Task: estimate the anisotropic Eliashberg theory in PBEsol result for Ag3O (P-31m).
Answer: superconducting transition temperature from anisotropic Eliashberg theory 0.0 K

Q: What does r2SCAN meta-GGA give for monoclinic Na2BaUOS4 (#6)?
A: The net magnetization is 0.00 Bohr magnetons per atom.

Task: estimate the r2SCAN+rVV10 result for orthorhombic NaSi2P3 (#36).
Answer: crystal density 2.31 g/cm³ and cohesive energy Ec 3.84 eV/atom

Task: estimate the r2SCAN+rVV10, averaged at 300 K result for rhombohedral SrPdCl6 (#166).
Answer: average effective mass of holes 1.72 m0

Q: What does r2SCAN meta-GGA give for orthorhombic LaTaON2 (#74)?
A: The formation energy per atom is -2.20 eV/atom.

Task: estimate the HSE06 hybrid DFT result for LiNb3O8 (P31m).
Answer: formation energy per atom -2.65 eV/atom

Task: estimate the DFT (PBE) result for tetragonal Ti4Ru3Cu2 (#139).
Answer: minimum directional plasma frequency 2.00 eV, largest principal value of the plasma frequency tensor 3.73 eV, rms Fermi velocity 3.42 10⁵ m/s, ρλ product 18.8 10⁻¹⁶ Ω m², best-axis ρλ product 13.8 10⁻¹⁶ Ω m² and resistivity scaling figure of merit ρ0 × λ (worst axis) 66.5 10⁻¹⁶ Ω m²

Q: What does r2SCAN meta-GGA give for ZrNb7 (R-3m)?
A: The formation energy per atom is 0.04 eV/atom.